First-principles data

Formula, Space group, Functional, Density of states within about 0.2 eV of the Fermi level [states/eV per atom]
MoWSi2C4, P3m1, MS-PBEl, 0.427
Ru2TaV3, P4/mmm, SG4, 1.161